{"formula": "In2GaAl2P5", "sg": "I-4m2", "xc": "HLE17", "hole mass (harmonic mean over directions) [m_e]": 0.315}
{"formula": "CsYSSe", "sg": "R3m", "xc": "MS-B86bl", "remark": "doubtful", "hole mass (harmonic mean over directions) [m_e]": 0.704}
{"formula": "Cs2Sn2Br5Cl", "sg": "Pmc21, #26", "xc": "r2SCAN+D3(BJ)", "hole mass (harmonic mean over directions) [m_e]": 1.346}
{"formula": "Ba5SnS6", "sg": "C2/m, #12", "xc": "DFT-r2SCAN", "remark": "doubtful", "hole mass (harmonic mean over directions) [m_e]": 1.710}
{"formula": "Li2AgAuTiS4", "sg": "I222", "xc": "r2SCAN+D3(BJ)", "hole mass (harmonic mean over directions) [m_e]": 0.699, "highest zone-centre vibration of the computed cell [cm⁻¹]": 418.2}
{"formula": "Ca3Li2Zn2P4", "sg": "P-3m1", "xc": "DFT-PBEsol", "hole mass (harmonic mean over directions) [m_e]": 0.270, "shear modulus (Hill average) [GPa]": 45.64, "Young's modulus (Hill average) [GPa]": 109.9, "elastic constant C11 [GPa]": 139.6, "elastic constant C12 [GPa]": 31.15}
{"formula": "Li2YScSe3S", "sg": "Pm, #6", "xc": "DFT-r2SCAN", "hole mass (harmonic mean over directions) [m_e]": 0.590, "highest zone-centre vibration of the computed cell [cm⁻¹]": 312.7, "energy of mixing from Li2YScSe4 and Li2YScS4 in the P2/m structure [meV/atom]": 1.994}
{"formula": "Cs2CdSnCl6", "sg": "Fm-3m, #225", "xc": "DFT-r2SCAN", "hole mass (harmonic mean over directions) [m_e]": 0.606}
{"formula": "CaTa2O6", "sg": "P4/mmm", "xc": "DFT-PBEsol", "remark": "doubtful", "hole mass (harmonic mean over directions) [m_e]": 1.462}
{"formula": "ordered MgTe0.5Se0.5", "sg": "P4/nmm, #129", "case": "superlattice with a 2 + 2 repeat", "xc": "WC", "hole mass (harmonic mean over directions) [m_e]": 0.490}
{"formula": "GaAl2P2Sb", "sg": "I-4m2", "xc": "DFT-PBEsol", "remark": "doubtful", "hole mass (harmonic mean over directions) [m_e]": 0.224}
{"formula": "ScAlWO6", "sg": "P-31c, #163", "xc": "vdW-DF3-opt1", "hole mass (harmonic mean over directions) [m_e]": 0.915}
{"formula": "SrIrO6I", "sg": "P312, #149", "xc": "rMGGAC", "remark": "doubtful", "hole mass (harmonic mean over directions) [m_e]": 3.190}
{"formula": "CuNiGe3O8", "sg": "Cm, #8", "xc": "DFT-r2SCAN", "remark": "doubtful", "hole mass (harmonic mean over directions) [m_e]": 6.087}
{"formula": "Cu2AlGaI8", "sg": "C2, #5", "xc": "DFT-r2SCAN", "remark": "doubtful", "hole mass (harmonic mean over directions) [m_e]": 1.228}
{"formula": "KHCl2", "sg": "R-3m, #166", "xc": "DFT-PBEsol", "remark": "doubtful", "hole mass (harmonic mean over directions) [m_e]": 1.980}
{"formula": "Mg2PbZnSe4", "sg": "I-42m, #121", "xc": "DFT (LDA)", "hole mass (harmonic mean over directions) [m_e]": 0.697, "shear modulus (Hill average) [GPa]": 4.98, "Young's modulus (Hill average) [GPa]": 14.42, "elastic constant C11 [GPa]": 73.20, "elastic constant C12 [GPa]": 50.65}
{"formula": "BiNO2F6", "sg": "Cmmm, #65", "xc": "PBEsol+D3(BJ)", "remark": "doubtful: it relaxed to a cell whose proportions differ from the given one's by over 8%", "hole mass (harmonic mean over directions) [m_e]": 3.784}
{"formula": "SrPbN2", "sg": "I-42d, #122", "xc": "DFT-r2SCAN", "hole mass (harmonic mean over directions) [m_e]": 0.565}
{"formula": "MgHg2ZnTe4", "sg": "P3m1, #156", "xc": "v2-sregTM", "hole mass (harmonic mean over directions) [m_e]": 0.131}
{"formula": "Cs2GeCl5Br", "sg": "I4mm, #107", "xc": "DFT-r2SCAN", "remark": "doubtful", "hole mass (harmonic mean over directions) [m_e]": 1.570}
{"formula": "Al3GaSe2S2", "sg": "Pm, #6", "xc": "SCAN+rVV10", "hole mass (harmonic mean over directions) [m_e]": 0.512}
{"formula": "GdTeCl", "sg": "P4/nmm, #129", "xc": "DFT-PBEsol", "remark": "doubtful: the gap is so narrow that the bands may be inverted", "hole mass (harmonic mean over directions) [m_e]": 0.298}
{"formula": "NaBaCaAgBr6", "sg": "R3", "xc": "TASK", "remark": "doubtful", "hole mass (harmonic mean over directions) [m_e]": 3.433}